Computed values

cubic SnRhRuTi in F-43m was studied in r²SCAN, where its L* value equals 76, its a* equals 2, its b* equals -5 and its metric chroma C*ab equals 6. monoclinic ordered Ti2Se2.5S0.5 in C2/m was studied in r²SCAN, where its L* value equals 71, its a* equals 1, its b* equals 16 and its metric chroma C*ab equals 16.